Computed values

Pt2InGa (space group Pmmn) / DFT-r2SCAN / volume: 18.4 Å³/atom